First-principles data

We ran GGA-PBEsol on a two-dimensional crystal of GeSe (ε_xx = +3%, other strain components zero, x ∥ shortest lattice vector) and found that its strain energy per atom is 5.799 meV/atom and its uniaxial stress (tension positive) is 1.629 N/m.

When Nb5N6 [P63/mcm] (+2.4% uniaxial strain along [11-20]) is calculated with PET-OMAD-S (machine-learned potential), the strain energy per atom is 6.808 meV/atom and the uniaxial stress (tension positive) is 8.370 GPa.

When BaAg2As2 [I4/mmm] (uniaxial ε_[100] = +4.5%, ε_⊥ = 0) is calculated with PET-MAD-S 1.6 (machine-learned potential), the strain energy per atom is 13.46 meV/atom and the uniaxial stress (tension positive) is 3.902 GPa.

We ran SevenNet-0 (machine-learned potential) on Hf3V2N5 [R-3m] (biaxial ε_∥ = +2%, (0001) plane) and found that its strain energy per atom is 7.496 meV/atom and its mean in-plane stress σ_∥ (positive = tensile) is 5.952 GPa.

When CuAu-ordered AgInSe2 (biaxial ε_∥ = +3%, (110) plane) is calculated with MACE-MPA-0+D3(BJ) (machine-learned potential), the strain energy per atom is 2.768 meV/atom and the mean in-plane stress σ_∥ (positive = tensile) is 0.589 GPa.

When GaAlO3 [R3c] (ε_[1-100] = -1%, uniaxial) is calculated with MACE-MPA-0 (machine-learned potential), the strain energy per atom is 0.953 meV/atom and the uniaxial stress (tension positive) is -3.298 GPa.

We ran PET-OMat-S (machine-learned potential) on BaZnCO3F2 [P63/m] (biaxial ε_∥ = +3%, (10-10) plane) and found that its strain energy per atom is 5.640 meV/atom and its mean in-plane stress σ_∥ (positive = tensile) is 2.130 GPa.

We ran PET-MAD-S 1.6 (machine-learned potential) on W3MoO12 [Pmm2] ((001) in-plane biaxial strain of +1.6%, no out-of-plane cell relaxation) and found that its strain energy per atom is 9.923 meV/atom and its mean in-plane stress σ_∥ (positive = tensile) is 6.941 GPa.

We ran GGA-PBE on SiGe [Imm2] (biaxial ε_∥ = -2.25%, (100) plane) and found that its strain energy per atom is 12.47 meV/atom and its mean in-plane stress σ_∥ (positive = tensile) is -4.134 GPa.

We ran GGA-PBE on Cd4Hg2SSe5 [P3m1] (biaxial ε_∥ = -0.8%, (11-20) plane) and found that its strain energy per atom is 0.791 meV/atom and its mean in-plane stress σ_∥ (positive = tensile) is -0.494 GPa.

We ran rev-vdW-DF2 on HfSSe [P3m1] (ε_[0001] = -4.5%, uniaxial) and found that its strain energy per atom is 7.936 meV/atom and its uniaxial stress (tension positive) is -2.679 GPa.

When Hf2GeSiO8 [I-4m2] ([110]–[001] shear strain: +1.5%) is calculated with PET-OMAD-S (machine-learned potential), the strain energy per atom is 0.750 meV/atom and the tangential stress is 1.435 GPa.